{"compound": "Al₆Cu₃Co(112̄0)", "space_group": "P3m1", "system": "8.1 Å thick layer", "method": "WC", "density of states within about 0.2 eV of the Fermi level [states/eV per atom]": 0.326}